First-principles data

With LDA, we obtain for CHf2N2Ti [P3m1] a D(E) averaged from about 0.4 eV below to about 0.4 eV above E_F of 0.291 states/eV per atom.

With PBEsol, we obtain for the (11-20) surface plane of NaBiS2 (sodium bismuth disulfide) [R-3m] (12.0 Å slab) a surface energy γ of 0.50 J m⁻².

With PBEsol, we obtain for Hf substituting for Ti in Ti [Fm-3m] (1 in 27) a substitution energy E_sub of 0.21 eV.

Calculations on the B2 BeNi(110) surface (5.5 Å slab) with PBEsol yield a theoretical band gap E_g of 0.00 eV.